Formula, System, Method, Remark, Result
"loss of one I atom from adsorbed SiI3N(CH3)2 to the surface, forming SiI2N(CH3)2* and I*, on Si-terminated TiSi2 (C54) (111)", -, r²SCAN+rVV10//rev-vdW-DF2, the same calculation in rev-vdW-DF2 missed its lab check, activation energy from the adsorbed reactant 0.39 eV; E_TS relative to the gas-phase reactant -0.51 eV
CCCCO* → CCC* + CO* on Mo(110), -, optB88-vdW//rev-vdW-DF2, the same calculation in rev-vdW-DF2 missed its lab check, activation energy from the adsorbed reactant 0.61 eV
B2* -> 2 B* on Al-terminated Al3Ta(110), -, optB88-vdW//rev-vdW-DF2, the same calculation in rev-vdW-DF2 missed its lab check, activation energy from the adsorbed reactant 2.11 eV
the reaction cyclo[C(CCHO)CCHCHCH]* → cyclo[C(CCO)CCHCHCH]* + H* on Rh(211), -, r²SCAN+rVV10//rev-vdW-DF2, the same calculation in rev-vdW-DF2 missed its lab check; the slab's lower magnetic state isn't used, activation energy from the adsorbed reactant 0.71 eV
"H-transfer step from adsorbed CHCC to the Ni(111) surface, CHCC* → CCC* + H*", -, RPBE//rev-vdW-DF2, -, activation energy from the adsorbed reactant 1.29 eV
"H-transfer step from adsorbed CH2CHCH2 to the Ir(111) surface, CH2CHCH2* → CH2CHCH* + H*", -, r²SCAN+rVV10//rev-vdW-DF2, the same calculation in rev-vdW-DF2 missed its lab check, activation energy from the adsorbed reactant 0.43 eV
SiBrCl* → SiCl* + Br* on the Si-terminated Mo3Si(110) surface, -, RPBE//rev-vdW-DF2, -, activation energy from the adsorbed reactant 0.31 eV
"*WO2Cl2 → *WO2Cl + *Cl on t-WSi2(112) (tetragonal phase, Si-terminated)", -, r²SCAN+rVV10//rev-vdW-DF2, the same calculation in rev-vdW-DF2 missed its lab check; it probably has a faster way to split, activation energy from the adsorbed reactant 0.78 eV; E_TS relative to the gas-phase reactant -2.54 eV
decomposition of chemisorbed or physisorbed CH3C(C)CH2 to surface-bound CH3C(C)CH and H on Al/Co-terminated CoAl(110), -, optB88-vdW//rev-vdW-DF2, the same calculation in rev-vdW-DF2 missed its lab check, activation energy from the adsorbed reactant 0.83 eV
splitting of surface-bound MoOCl4 into surface-bound MoOCl3 and one chlorine adatom on the (001) face of beta-Mo2N terminated by molybdenum and nitrogen, -, RPBE//rev-vdW-DF2, it probably has a faster way to split, activation energy from the adsorbed reactant 0.10 eV; E_TS relative to the gas-phase reactant -4.24 eV
C–C bond cleavage in C2* to give 2 C* on Ru(10-15), -, r²SCAN+rVV10//rev-vdW-DF2, the same calculation in rev-vdW-DF2 missed its lab check, activation energy from the adsorbed reactant 1.80 eV
reaction SiCH2CHCH2* → CH2CHCH2* + Si* on Si-terminated PtSi(011) (axes b < a < c), -, r²SCAN+rVV10//rev-vdW-DF2, the same calculation in rev-vdW-DF2 missed its lab check, activation energy from the adsorbed reactant 0.67 eV
the reaction Si2H6* → SiH3SiH2* + H* on Sc/Si-terminated ScSi(010) (axes c < a < b), -, RPBE//rev-vdW-DF2, -, activation energy from the adsorbed reactant 0.26 eV; E_TS relative to the gas-phase reactant -0.70 eV
Al(CH3)3* dissociation to Al(CH3)2* and CH3* on the Al-terminated θ-CuAl2(001) surface at an acac precoverage of 1.6 nm⁻², "1.83 nm² cell, acac: acetylacetonate", r²SCAN+rVV10//rev-vdW-DF2, the same calculation in rev-vdW-DF2 missed its lab check on clean surfaces' barriers; the surface itself rearranges, activation energy from the adsorbed reactant 0.29 eV
decomposition of chemisorbed or physisorbed RhI3 to surface-bound RhI2 and I on Al/Rh-terminated RhAl(110), -, r²SCAN+rVV10//rev-vdW-DF2, the same calculation in rev-vdW-DF2 missed its lab check, activation energy from the adsorbed reactant 0.10 eV; E_TS relative to the gas-phase reactant -6.64 eV
SiIOC(CH3)(CHC(CH3)(O))* → SiOC(CH3)(CHC(CH3)(O))* + I* on the Si-terminated (011) surface of MnP-type RhSi (b < a < c), -, optB88-vdW//rev-vdW-DF2, the same calculation in rev-vdW-DF2 missed its lab check, activation energy from the adsorbed reactant 0.79 eV
the reaction CH2NCHC* → CHNCHC* + H* on Co/Si-terminated CoSi(100), -, RPBE//rev-vdW-DF2, -, activation energy from the adsorbed reactant 0.66 eV
Al(C2H5)2F* → Al(C2H5)2* + F* on the Al-terminated Al3Ti(110) surface, -, optB88-vdW//rev-vdW-DF2, the same calculation in rev-vdW-DF2 missed its lab check, activation energy from the adsorbed reactant 0.54 eV; E_TS relative to the gas-phase reactant -0.89 eV
the reaction C2H4* → 2 CH2* on Si-terminated TaSi2(10-12), -, RPBE//rev-vdW-DF2, the surface itself rearranges, activation energy from the adsorbed reactant 1.16 eV; E_TS relative to the gas-phase reactant 0.80 eV
"O-transfer step from adsorbed OC(O)CC(O)CF2O to the Cu(111) surface, OC(O)CC(O)CF2O* → CF2C(O)CC(O)O* + O*", -, r²SCAN+rVV10//rev-vdW-DF2, the same calculation in rev-vdW-DF2 missed its lab check, activation energy from the adsorbed reactant 1.47 eV
"H-transfer step from adsorbed CH3O to the W(110) surface, CH3O* → HCHO* + H*", -, r²SCAN+rVV10//rev-vdW-DF2, the same calculation in rev-vdW-DF2 missed its lab check, activation energy from the adsorbed reactant 0.86 eV
Al(CH3)2BrCl dissociation into Al(CH3)BrCl and CH3 on the Al-terminated (110) surface of γ-TiAl, -, rev-vdW-DF2, "this method missed its lab check; a lower path, on which other bonds change too, may exist", activation energy from the adsorbed reactant 1.10 eV
elementary step Ni(CH2CHCH2)(CH2CHCH)* → Ni(CH2CHCH2)* + CH2CHCH* on NiAl(110) with mixed Al/Ni termination, -, rev-vdW-DF2, this method missed its lab check; the saddle has no imaginary mode on a rigid slab, activation energy from the adsorbed reactant 0.64 eV
"*MoO2I → *MoO2 + *I on t-MoSi2(112) (tetragonal phase, Si-terminated)", -, RPBE//rev-vdW-DF2, the surface itself rearranges, activation energy from the adsorbed reactant 0.03 eV